compound	system	theory	remark	result
O vacancy in the near-interface region of Al-doped HfO2/SiO2 on Si(001)	0.8 Å into the amorphous SiO2 from interface 2, the first interface of SiO2 with HfO2, total charge 0, reaction: Si-Si + H2 → Si-H + H-Si	r²SCAN	one path at one site in one model; may include a change elsewhere in the stack; not checked against measurements	IS energy referenced to the separated reactants, neutral site and gas-phase H2 0.13 eV; apparent reaction barrier measured from the isolated neutral site and gaseous H2 2.77 eV; formation energy of the final state from the neutral site and gas-phase H2 -0.10 eV
ferroelectric orthorhombic HfO2	Hf-site Ta complexed with Hf-site Y, charge state +1, total spin 1/2, approximate point group C1	PBEsol on HSE06 geometries	the electron may be partly the host's own	total hafnium spin population -0.03 electrons; total oxygen spin population 1.03 electrons; total tantalum spin population 0.00 electrons; total yttrium spin population 0.00 electrons